We ran PET-MAD-S 1.6 (machine-learned potential) on In₂GaAsBi₂ in Imm2 and found that its formation energy is -0.13 eV per atom.
We ran PET-MAD-S 1.6 (machine-learned potential) on Ga3NPSb in P3m1 and found that its min. optical phonon freq. at Γ (imag. as negative) is 49.19 1/cm.